{"formula": "4H-SiC", "case": "Co(Si), 4H polytype, charge 0, spin 1/2, on the hexagonal site of Si, about Cs symmetry, nucleus: Co with 4 C at 1.92 to 1.96 Å, part of the defect and with the most spin", "xc": "HSE06 hybrid DFT", "remark": "transition-metal guests' couplings missed their lab check; may be spin-contaminated; the orbital term is left out, and may be large", "cobalt-59 hyperfine interaction tensor eigenvalue closest to zero [MHz]": -168, "intermediate-magnitude principal value of the ⁵⁹Co hyperfine tensor [MHz]": 171, "largest-magnitude principal value of the ⁵⁹Co hyperfine tensor [MHz]": -208, "core contribution to the ⁵⁹Co Fermi-contact hyperfine constant [MHz]": -360}